hybrid DFT (HSE06) run on hexagonal La2O3 in P-3m1, Cr on La's site, charge 0, spin 3/2, about Cs symmetry, nucleus: Cr with 4 O at 1.86 to 1.94 Å, part of the defect and with the most spin (remark: transition-metal guests' couplings missed their lab check; the orbital term is left out, and may be large) finished: principal ⁵³Cr hyperfine value (smallest in size) = 26.7 MHz, principal ⁵³Cr hyperfine value (middle in size) = 27.4 MHz, principal ⁵³Cr hyperfine value (largest in size) = 30.3 MHz, core-polarization part of the isotropic ⁵³Cr hyperfine coupling = 52.0 MHz